Computed values

Compound & Symmetry & Method & Remark & Energy difference ΔE with respect to the F-43m ordered configuration [meV/atom] \\
\hline
NaBaCdSb & P42/mmc & r2SCAN meta-GGA & - & 106.4 \\
InRhFeHf & P4_2/mmc, no. 131 & SOGGA & doubtful: it includes the strain energy of another functional's geometry & -0.992 \\